| compound | space group | case | functional | remark | result |
|---|---|---|---|---|---|
| C on N's site with added H near the interface of Al2O3 on GaN(0001) | - | Ga-face GaN(0001)/Al₂O₃, interface no. 1, 1.5 Å on the GaN side | DFT (r2SCAN) | one site in one model; includes a wider rearrangement of the stack; its depth differs with its charge; not checked against measurements | E_bind(H) referenced to H interstitial 5.1 Å deep in GaN, E_F at valence-band maximum of GaN, positive for binding 0.88 eV |
| HfF₃/HfSi(210) adsorption system (Si-terminated surface, crystal axes chosen so that b < c < a) | - | - | RPBE//rev-vdW-DF2 | the same calculation in rev-vdW-DF2 missed its lab check on binding energies | G_ads (harmonic), 10 Pa, 200 °C -0.98 eV; G_ads (harmonic), 10 Pa, 300 °C -0.71 eV; G_ads (harmonic), 10 Pa, 400 °C -0.43 eV |
| amorphous mixed oxide of indium, gallium and zinc in the atomic proportions 2:3:1 | - | O atom (of a hydroxyl; neighbours Zn at 1.94 Å (which has 5 O), In at 2.05 Å (6 O), In at 2.52 Å (6 O); H at 1.004 Å; 1.0 Å from the defect) at interstitial H (charge -1; as a hydroxyl; nearest metals Ga at 2.3 Å, Zn at 2.5 Å, In at 2.6 Å, Ga at 3.1 Å and In at 3.1 Å) | r²SCAN ΔSCF | a learned potential made the glass; metals trap two of the electrons, and in HSE06 such forms are almost never as stable as charge +1; includes a lasting rearrangement of the glass; without the cell's charged background, about 0.2 eV higher per unit of positive charge | ΔE_B(O 1s) with respect to the pristine-film O average 1.09 eV |
| AlN | F-43m | (110) surface, 18.5 Å slab, relaxed in the 1×1 cell, cut between atomic planes 1.54 Å apart, with Al and N outermost on both sides | DFT (r2SCAN) | on a k-mesh that may miss the band edges | theoretical band gap E_g of the slab (surface states included) 3.33 eV |